Simulation summary

CsRbK2Cl4 (P2/m), neutral Cl vacancy (V_{Cl}) (next to 1 Cs, 3 K and 2 Rb), supercell of 32 atoms by GGA-PBEsol -> total spin moment ms of the cell 1 μB, highest spin moment of any atom 0.026 μB
Ag2HgSnSe4 (Pmn21), Te substituting for Ag, 1 in 8 by DFT-LDA (remark: doubtful: the moment doesn't fit the electron count, so bands are partly filled on this k-mesh) -> total spin moment ms of the cell 0.861 μB, highest spin moment of any atom 0.503 μB
InGaAl4Sb6 (P1), neutral Sb vacancy (V_{Sb}) (site 5 of 6), supercell of 24 atoms by mBEEF (remark: doubtful) -> total spin moment ms of the cell 0.333 μB, highest spin moment of any atom 0.027 μB
scandium(III) sulfide (R-3), neutral native Sc interstitial (Sc_{i}), supercell of 30 atoms by AM05 (remark: doubtful) -> total spin moment ms of the cell 0.102 μB, highest spin moment of any atom 0.019 μB